DFT results

* 2H-TaSe2 (space group P63/mmc), Hf substituting for Ta, 1 in 8: BEEF-vdW substitution energy -0.87 eV
* Y2Sc3In2N7 (space group R3m), S substituting for N (site 3 of 7), 1 in 21: SevenNet-l3i5 (machine-learned potential) substitution energy 0.18 eV
* La4Ti3O12 (space group R-3), Te substituting for Ti (site 1 of 2), 1 in 6: r²SCAN substitution energy 8.98 eV
* rhombohedral AgNO3 (space group #167), substitutional Hg impurity at the Ag site (Hg_Ag), 1-in-6 replacement: DFT-LDA (remark: doubtful: it includes the strain energy of another functional's geometry) substitution energy 0.78 eV
* monoclinic In4Al3P4As3 (space group #8), substitutional S impurity at the As site (S_As) (site 2 of 3), 1-in-9 replacement: r²SCAN substitution energy 0.23 eV
* tetragonal Zn2TiO4, substitutional Ag impurity at the Zn site (Ag_Zn) (6-fold site), 1-in-8 replacement: GGA-PBEsol substitution energy 3.53 eV
* orthorhombic Th2Al2C3 (space group #58), substitutional La impurity at the Th site (La_Th), 1-in-8 replacement: AM05 (remark: doubtful: it includes the strain energy of another functional's geometry) substitution energy 0.98 eV
* trigonal B6PAs3Sb2 (space group #156), substitutional Bi impurity at the As site (Bi_As) (site 1 of 3), 1-in-12 replacement: PET-OMat-S (machine-learned potential) substitution energy 2.22 eV
* tetragonal Ti2NbSn (space group #123), substitutional Ta impurity at the Ti site (Ta_Ti), 1-in-16 replacement: rVV10 (remark: doubtful: it includes the strain energy of another functional's geometry) substitution energy 0.43 eV
* hexagonal CaNi3Al2 (space group #191), substitutional Zr impurity at the Ca site (Zr_Ca), 1-in-6 replacement: PET-MAD-S 1.6 (machine-learned potential) substitution energy -0.34 eV
* 1T'-TaTe2 (space group #12), substitutional I impurity at the Te site (I_Te) (site 2 of 3), 1-in-18 replacement: PET-OMat-S (machine-learned potential) (remark: doubtful: it includes the strain energy of another functional's geometry) substitution energy 0.04 eV
* hexagonal MgPd3Au3 (space group #176), substitutional Cd impurity at the Pd site (Cd_Pd), 1-in-12 replacement: r²SCAN substitution energy -0.15 eV
* ZrRhNiIn (space group F-43m), Ga substituting for In, 1 in 8: MACE-MPA-0 (machine-learned potential) substitution energy -0.39 eV
* CdZn5SSe5 (space group P3m1), Ga substituting for Zn (site 1 of 5), 1 in 15: SOGGA substitution energy 1.27 eV
* gamma-GaSe, substitutional W impurity at the Se site (W_Se) (site 1 of 2), 1-in-14 replacement: HSE (remark: doubtful: it includes the strain energy of another functional's geometry) substitution energy 6.84 eV
* cubic W (space group #223), substitutional Y impurity (Y_W) (14-fold site), 1-in-32 replacement: GGA-PBEsol (remark: doubtful) substitution energy 2.58 eV